Relaxed structures from a DFT study of the In vacancy at the In core of the perfect 60° dislocation in InP (F-43m)

They can include metastable forms and reference structures, such as a clean host or a free molecule. Learned potentials proposed many of the starting structures, and made any amorphous part.

The defect in the dipole's cell (In287P288, net moment 1 μB), relaxed in r2SCAN:
575
Lattice="19.6787 -20.5315 -0.9592 23.5939 20.5315 0.4259 0 0 16.707" pbc="T T T"
P 25.818 -0.43 -0.315
In 28.165 0.521 -0.293
P 23.95 -3.823 -0.062
In 19.052 -2.971 -0.066
In 26.36 -2.946 -0.055
P 16.71 -3.882 0.04
P 21.721 -7.241 0.124
P 29.086 -7.167 0.135
In 24.127 -6.383 0.09
P 31.559 -3.552 0.085
P 21.504 -17.528 0.214
In 23.965 -16.65 0.206
P 24.131 -14.08 0.225
In 26.578 -13.244 0.23
P 26.64 -10.655 0.192
In 21.78 -9.802 0.2
In 29.073 -9.785 0.218
In 16.9 -6.422 0.208
In 31.507 -6.206 0.194
P 11.417 -0.633 0.238
In 16.794 -16.673 0.275
P 16.941 -14.121 0.34
In 19.34 -13.232 0.264
P 19.379 -10.676 0.262
In 14.6 -9.866 0.398
P 14.543 -7.333 0.409
In 34.151 -2.93 0.406
P 12.219 -10.75 0.535
In 12.061 -3.085 0.455
In 9.823 -6.616 0.644
P 42.116 -0.461 0.592
P 34.919 -0.42 0.646
In 37.447 0.448 0.606
P 7.408 -7.335 0.77
P 9.8 -4.127 0.802
P 37.976 2.965 0.775
In 5.351 -2.933 0.933
In 33.299 3.943 0.877
In 35.804 7.256 0.885
P 33.388 6.475 0.999
P 6.027 -0.445 1.142
In 1.301 0.47 1.111
P 31.066 2.75 1.094
In 31.012 10.68 1.112
In 8.562 0.387 1.167
P 9.205 2.903 1.194
In 28.668 7.332 1.194
P 28.619 9.86 1.217
In 11.79 3.612 1.28
P 11.767 6.261 1.256
P 26.307 6.429 1.309
In 14.183 7.215 1.32
P 14.202 9.833 1.256
P 21.481 9.816 1.343
In 16.64 10.675 1.324
In 23.88 10.695 1.31
P 16.72 13.261 1.326
P 23.946 13.252 1.347
In 26.343 14.148 1.3
P 16.854 2.959 1.444
In 26.454 3.883 1.363
P 19.11 6.393 1.382
In 21.515 7.253 1.371
In 19.167 14.094 1.368
P 19.391 16.66 1.437
P 26.538 16.698 1.396
In 21.85 17.548 1.441
P 14.923 -0.553 1.471
P 24.109 2.968 1.475
In 19.262 3.827 1.474
In 17.265 0.407 1.633
P 22.178 -0.45 1.727
P 29.717 -0.062 1.714
In 24.546 0.438 1.725
P 20.289 -3.839 2.041
In 22.672 -2.974 2
P 27.749 -3.68 2.059
In 15.5 -3.004 2.109
In 30.186 -2.652 2.088
P 25.408 -7.189 2.188
In 20.49 -6.39 2.205
In 27.834 -6.29 2.202
In 20.346 -16.649 2.307
P 20.521 -14.089 2.347
In 22.941 -13.211 2.313
P 30.273 -10.712 2.316
P 23.003 -10.641 2.289
In 25.427 -9.776 2.272
P 18.111 -7.269 2.296
P 32.724 -7.149 2.301
P 17.92 -17.565 2.353
In 15.792 -13.23 2.435
In 18.184 -9.816 2.352
P 15.8 -10.694 2.475
In 13.357 -6.486 2.51
In 35.197 -6.385 2.451
P 13.221 -3.965 2.52
P 35.374 -3.801 2.502
In 11.038 -9.922 2.639
In 37.891 -2.993 2.566
P 11.01 -7.412 2.712
P 38.516 -0.476 2.702
In 40.987 0.439 2.681
In 34.359 0.785 2.766
In 6.283 -6.441 2.875
In 8.772 -3.171 2.919
In 36.922 3.938 2.87
P 6.37 -3.906 3.002
P 34.477 3.246 3.006
P 36.992 6.456 2.965
In 29.97 3.899 3.088
In 32.231 7.341 3.097
P 2.433 -0.426 3.192
In 4.905 0.467 3.225
P 29.876 6.443 3.234
P 32.211 9.858 3.176
P 9.52 -0.728 3.286
P 5.469 2.999 3.251
In 7.982 3.803 3.278
P 8.098 6.391 3.281
In 10.564 7.196 3.331
In 27.445 10.72 3.313
In 13 10.755 3.329
In 13.557 0.26 3.436
P 13.133 2.844 3.39
P 15.446 6.375 3.425
In 25.11 7.283 3.398
P 17.857 9.815 3.418
P 25.064 9.834 3.392
In 20.278 10.668 3.432
P 27.48 13.259 3.376
In 22.777 14.115 3.444
P 27.64 3.031 3.464
In 15.55 3.786 3.501
In 22.897 3.847 3.547
P 22.73 6.402 3.463
In 17.87 7.237 3.461
P 20.359 13.234 3.452
P 23.002 16.672 3.52
In 25.425 17.589 3.496
P 20.516 2.974 3.581
In 28.197 0.534 3.67
P 18.548 -0.45 3.764
P 25.846 -0.426 3.82
In 20.923 0.432 3.777
P 23.956 -3.819 4.11
In 19.056 -2.966 4.109
In 26.368 -2.945 4.112
P 16.714 -3.874 4.216
P 21.723 -7.238 4.297
P 29.091 -7.161 4.307
In 24.129 -6.38 4.263
P 31.566 -3.535 4.25
P 21.504 -17.529 4.387
In 16.787 -16.673 4.445
In 23.965 -16.649 4.38
P 24.132 -14.08 4.4
In 19.338 -13.231 4.438
In 26.579 -13.243 4.403
P 19.379 -10.674 4.436
P 26.642 -10.653 4.366
In 21.78 -9.8 4.374
In 29.075 -9.781 4.387
In 16.907 -6.412 4.384
In 31.513 -6.196 4.358
P 11.418 -0.633 4.414
P 16.938 -14.12 4.513
In 14.619 -9.842 4.577
P 14.551 -7.314 4.586
In 12.061 -3.086 4.629
In 34.157 -2.906 4.577
P 12.24 -10.707 4.715
In 9.823 -6.618 4.818
P 42.119 -0.462 4.756
In 37.44 0.446 4.812
P 7.409 -7.34 4.942
P 34.903 -0.401 4.882
P 37.968 2.965 4.944
P 9.8 -4.129 4.977
In 5.352 -2.933 5.11
In 35.847 7.31 5.077
In 33.402 4.08 5.186
P 33.431 6.582 5.183
P 6.028 -0.445 5.318
In 8.562 0.388 5.343
In 1.303 0.469 5.281
P 31.066 3.181 5.275
In 28.675 7.308 5.324
In 31.013 10.673 5.28
P 9.206 2.903 5.37
P 11.768 6.261 5.431
P 14.203 9.834 5.432
P 28.624 9.843 5.375
In 11.791 3.612 5.456
In 26.45 3.889 5.539
P 26.308 6.43 5.485
In 14.183 7.215 5.497
In 21.516 7.254 5.549
P 21.482 9.816 5.52
In 16.64 10.676 5.501
In 23.88 10.695 5.486
P 16.72 13.263 5.501
P 23.947 13.252 5.524
In 19.168 14.094 5.542
In 26.343 14.149 5.476
P 14.924 -0.549 5.648
P 16.855 2.961 5.621
P 24.109 2.97 5.648
P 19.111 6.394 5.559
P 19.391 16.66 5.607
P 26.539 16.699 5.572
In 21.851 17.547 5.614
In 19.262 3.829 5.65
In 17.266 0.41 5.809
P 22.191 -0.447 5.891
P 29.314 -0.413 5.89
In 24.564 0.443 5.866
P 20.292 -3.836 6.215
P 27.686 -3.788 6.24
In 22.675 -2.973 6.174
In 15.502 -2.999 6.285
In 30.126 -2.871 6.294
In 31.381 0.883 6.277
In 25.411 -9.806 6.448
P 25.376 -7.231 6.365
In 20.494 -6.387 6.38
In 27.797 -6.363 6.383
P 17.918 -17.563 6.523
In 20.343 -16.653 6.479
P 20.515 -14.095 6.521
In 22.934 -13.223 6.488
P 22.989 -10.657 6.464
P 30.272 -10.71 6.489
In 18.191 -9.812 6.53
P 18.115 -7.265 6.471
P 32.723 -7.146 6.472
In 15.803 -13.225 6.616
In 35.195 -6.38 6.625
P 15.808 -10.688 6.652
In 13.361 -6.475 6.688
P 13.223 -3.955 6.697
P 35.377 -3.797 6.67
In 37.895 -2.999 6.741
In 11.046 -9.902 6.821
In 41.001 0.439 6.85
P 11.014 -7.395 6.891
P 38.543 -0.488 6.873
In 6.285 -6.443 7.048
In 8.774 -3.171 7.094
In 34.002 0.708 7.059
In 36.948 3.936 7.061
P 37.01 6.459 7.146
P 6.372 -3.907 7.178
P 34.559 3.175 7.213
In 32.25 7.384 7.292
P 2.432 -0.426 7.366
In 4.905 0.467 7.4
P 5.468 2.999 7.426
In 29.9 4.061 7.367
P 29.861 6.566 7.433
P 32.216 9.895 7.359
P 9.521 -0.727 7.463
In 7.981 3.804 7.453
P 8.098 6.391 7.456
In 10.563 7.197 7.505
In 27.451 10.711 7.477
In 12.999 10.757 7.503
P 27.483 13.253 7.547
In 13.559 0.262 7.614
P 13.134 2.845 7.567
P 27.636 3.014 7.639
P 15.447 6.375 7.602
P 22.734 6.401 7.639
In 17.87 7.237 7.639
In 25.113 7.286 7.576
P 17.857 9.815 7.594
P 25.066 9.835 7.568
In 20.279 10.669 7.609
P 20.359 13.236 7.628
In 22.777 14.115 7.62
In 15.552 3.786 7.678
In 22.896 3.845 7.725
P 23.001 16.673 7.695
In 25.425 17.588 7.673
P 20.516 2.973 7.757
P 18.554 -0.449 7.937
In 20.931 0.431 7.946
In 28.068 0.5 7.941
P 25.754 -0.466 8.012
P 23.936 -3.84 8.29
In 19.058 -2.966 8.285
In 26.347 -2.981 8.293
In 24.118 -6.399 8.442
P 16.715 -3.872 8.391
P 31.572 -3.561 8.445
P 26.638 -10.663 8.543
P 21.712 -7.248 8.476
P 29.088 -7.181 8.487
In 31.514 -6.218 8.543
P 21.503 -17.529 8.562
In 16.804 -16.673 8.628
In 23.964 -16.652 8.556
P 24.13 -14.084 8.576
In 26.577 -13.25 8.581
In 19.341 -13.233 8.617
P 19.377 -10.678 8.614
In 21.777 -9.808 8.553
In 29.074 -9.795 8.568
In 16.91 -6.41 8.56
P 11.418 -0.628 8.591
P 16.946 -14.12 8.693
In 14.623 -9.84 8.753
P 14.554 -7.312 8.762
In 12.063 -3.08 8.808
In 34.192 -2.895 8.76
P 12.244 -10.704 8.892
P 42.124 -0.461 8.931
In 9.825 -6.609 8.998
In 37.468 0.442 8.976
P 7.41 -7.326 9.123
P 35.009 -0.422 9.053
P 37.999 2.961 9.129
P 9.802 -4.121 9.156
In 5.351 -2.935 9.286
In 33.435 4.08 9.318
In 35.852 7.313 9.251
P 31.079 3.199 9.445
P 33.436 6.584 9.364
P 6.024 -0.446 9.494
In 8.559 0.386 9.52
In 1.306 0.469 9.457
P 9.204 2.902 9.547
In 28.653 7.359 9.537
In 31.013 10.69 9.465
In 11.789 3.612 9.632
P 11.766 6.261 9.607
P 14.201 9.834 9.607
P 28.616 9.882 9.566
In 26.444 3.881 9.722
P 19.113 6.394 9.736
P 26.306 6.426 9.662
In 14.182 7.215 9.672
In 21.518 7.254 9.726
P 21.484 9.817 9.697
In 16.639 10.676 9.676
In 23.883 10.696 9.663
P 16.72 13.262 9.675
P 23.948 13.253 9.701
In 19.167 14.094 9.719
In 26.348 14.141 9.652
P 26.539 16.694 9.749
P 14.93 -0.547 9.824
P 16.857 2.961 9.799
P 24.103 2.965 9.828
In 19.265 3.828 9.829
P 19.393 16.659 9.785
In 21.852 17.549 9.791
In 17.274 0.41 9.986
P 22.162 -0.457 10.078
P 29.313 -0.41 10.077
In 24.526 0.433 10.07
P 20.284 -3.843 10.394
P 27.677 -3.796 10.42
In 22.666 -2.982 10.353
In 31.419 0.862 10.359
P 25.373 -7.237 10.543
In 15.504 -2.998 10.462
In 30.114 -2.882 10.467
P 22.988 -10.66 10.643
In 25.41 -9.811 10.625
P 18.11 -7.269 10.649
In 20.488 -6.393 10.559
In 27.794 -6.373 10.559
P 17.931 -17.565 10.705
In 20.351 -16.653 10.659
P 20.518 -14.095 10.7
In 22.936 -13.225 10.666
P 30.271 -10.718 10.67
In 18.188 -9.815 10.708
P 32.724 -7.157 10.655
In 15.801 -13.229 10.792
P 15.806 -10.692 10.829
In 35.197 -6.391 10.803
In 13.363 -6.474 10.865
P 13.225 -3.955 10.874
P 35.387 -3.813 10.852
In 37.9 -2.993 10.919
In 11.047 -9.902 10.996
P 38.57 -0.488 11.047
In 41.015 0.437 11.031
P 11.016 -7.395 11.068
In 6.284 -6.439 11.232
In 34.037 0.677 11.175
In 36.939 3.926 11.229
In 8.773 -3.169 11.274
P 37.009 6.451 11.32
P 6.371 -3.904 11.357
P 34.551 3.16 11.369
P 2.428 -0.426 11.545
In 32.251 7.381 11.471
P 32.217 9.893 11.537
P 9.521 -0.725 11.642
In 4.902 0.466 11.578
P 5.466 2.997 11.603
In 7.979 3.801 11.63
In 29.908 4.053 11.559
P 8.096 6.387 11.634
P 29.862 6.562 11.61
P 13.133 2.845 11.744
In 10.562 7.191 11.684
P 25.065 9.835 11.747
In 12.998 10.749 11.682
In 27.447 10.718 11.676
P 27.482 13.258 11.733
In 13.561 0.261 11.788
P 27.638 3.014 11.815
P 15.445 6.375 11.778
P 22.733 6.4 11.818
In 17.869 7.238 11.815
In 25.111 7.284 11.755
P 17.856 9.816 11.771
In 20.278 10.669 11.785
P 20.358 13.237 11.806
In 22.776 14.117 11.797
In 25.425 17.588 11.848
P 20.518 2.972 11.938
In 15.55 3.786 11.854
In 22.899 3.844 11.909
P 23 16.675 11.873
P 18.552 -0.45 12.122
In 20.927 0.43 12.139
In 28.078 0.505 12.14
P 25.76 -0.464 12.193
P 23.934 -3.84 12.468
In 19.056 -2.967 12.464
In 26.344 -2.98 12.475
In 24.116 -6.399 12.62
P 16.714 -3.875 12.57
P 31.571 -3.562 12.615
P 21.505 -17.53 12.744
In 23.965 -16.653 12.736
P 26.638 -10.664 12.721
In 21.775 -9.809 12.73
In 29.074 -9.796 12.745
P 21.711 -7.249 12.654
P 29.087 -7.182 12.665
In 16.909 -6.412 12.738
In 31.513 -6.217 12.72
In 16.801 -16.675 12.801
P 24.131 -14.085 12.755
In 26.578 -13.251 12.759
In 19.339 -13.235 12.795
P 19.375 -10.679 12.793
P 11.421 -0.629 12.767
P 16.943 -14.122 12.871
In 14.621 -9.843 12.929
P 14.553 -7.315 12.94
In 34.192 -2.897 12.929
In 12.063 -3.083 12.985
P 12.242 -10.709 13.067
P 42.122 -0.461 13.121
In 37.47 0.437 13.135
In 9.824 -6.615 13.175
P 35.016 -0.431 13.203
P 7.409 -7.334 13.302
P 9.802 -4.125 13.333
P 37.997 2.957 13.301
In 35.847 7.307 13.42
In 5.35 -2.932 13.465
In 33.425 4.064 13.471
P 33.434 6.571 13.539
In 1.305 0.468 13.64
P 31.064 3.216 13.645
In 31.012 10.681 13.644
P 6.023 -0.444 13.673
In 8.558 0.388 13.698
P 9.203 2.903 13.725
In 28.665 7.322 13.731
In 11.789 3.611 13.81
P 11.766 6.261 13.786
P 26.305 6.427 13.84
P 14.201 9.832 13.787
P 28.622 9.855 13.752
In 23.88 10.696 13.841
In 26.343 14.149 13.833
In 26.461 3.885 13.909
P 19.11 6.394 13.912
In 14.182 7.214 13.851
In 21.516 7.253 13.903
P 21.481 9.817 13.873
In 16.639 10.675 13.855
P 16.72 13.26 13.856
P 23.946 13.253 13.878
In 19.166 14.095 13.898
P 26.537 16.7 13.927
P 14.922 -0.552 14.003
P 16.854 2.959 13.975
P 24.116 2.968 14.008
In 19.262 3.827 14.005
P 19.391 16.66 13.966
In 21.85 17.549 13.971
In 17.265 0.407 14.165
P 22.188 -0.448 14.264
P 29.294 -0.406 14.277
In 24.56 0.441 14.266
In 22.671 -2.975 14.533
In 31.389 0.875 14.547
P 20.288 -3.84 14.573
P 27.68 -3.79 14.597
In 15.501 -3.003 14.64
In 30.117 -2.866 14.633
P 25.373 -7.233 14.72
In 20.491 -6.39 14.737
In 27.793 -6.364 14.733
In 20.345 -16.654 14.838
In 22.935 -13.224 14.843
P 22.988 -10.658 14.82
P 30.271 -10.712 14.85
In 25.41 -9.807 14.801
P 18.112 -7.269 14.827
P 32.722 -7.149 14.836
P 17.92 -17.565 14.885
P 20.516 -14.096 14.878
In 18.186 -9.816 14.886
In 15.796 -13.23 14.969
P 15.803 -10.694 15.007
In 13.359 -6.481 15.042
In 35.195 -6.385 14.982
P 35.378 -3.803 15.035
P 13.222 -3.961 15.052
In 37.894 -2.998 15.099
In 11.043 -9.913 15.172
P 11.012 -7.405 15.245
P 38.54 -0.486 15.232
In 41 0.438 15.216
In 34.004 0.686 15.281
In 6.283 -6.442 15.407
In 8.772 -3.172 15.449
In 36.939 3.928 15.396
P 6.37 -3.906 15.533
P 34.555 3.146 15.523
P 37.002 6.449 15.494
In 32.242 7.364 15.646
P 2.43 -0.425 15.727
P 32.214 9.877 15.716
P 9.519 -0.729 15.816
In 4.903 0.467 15.758
P 5.468 2.999 15.783
In 7.981 3.803 15.809
P 8.097 6.391 15.814
P 29.869 6.511 15.809
In 27.446 10.716 15.847
P 13.132 2.844 15.921
In 29.969 3.985 15.854
In 10.563 7.196 15.862
In 25.111 7.284 15.934
P 17.856 9.814 15.949
P 25.063 9.835 15.922
In 12.999 10.755 15.861
P 27.48 13.257 15.907
In 13.557 0.26 15.968
P 27.65 3.014 15.993
In 15.55 3.785 16.031
P 15.445 6.374 15.955
P 22.731 6.399 15.993
In 17.869 7.236 15.992
In 20.277 10.669 15.962
P 20.358 13.236 15.983
In 22.775 14.116 15.974
In 25.423 17.59 16.027
P 20.516 2.971 16.112
In 22.898 3.843 16.082
P 23 16.674 16.052
P 18.548 -0.453 16.296
In 20.924 0.429 16.311
